| Compound | Case | Method | Remark | Result |
|---|---|---|---|---|
| GaN(10-10), with one OH on each top Ga and one H on each top N, after adsorbing 6.1 HF per nm² | removal of one surface atom as NH3(g), 0.99 nm² cell | rev-vdW-DF2//r2SCAN+rVV10 | not checked against measurements; a rebuilt layer, which a real surface needn't reach; an upper bound | lowest removal energy found among the sites, with any ligands supplied by the surface 1.14 eV |
| Hf0.5Zr0.5O2 (orthorhombic, (100) orientation) on SiO2 (amorphous) | Si atom (bonded to 3 O at 1.61 to 1.66 Å and 1 Si at 2.27 Å; 2.6 Å from the defect's centre; 1.6 Å into the amorphous SiO2 from the interface) at an O vacancy (charge 0; 0.6 Å into the amorphous SiO2 from the interface) in a stack | HSE06 ΔSCF | atoms' shifts narrowly missed their lab check; one small model of the interface; the alloy is an ordered stand-in; includes a wider rearrangement of the stack; the frozen core made Si's shifts 12% too large in test molecules | Si 2p core-level shift with respect to the mean binding energy in the interior of a-SiO2 without the defect -1.37 eV |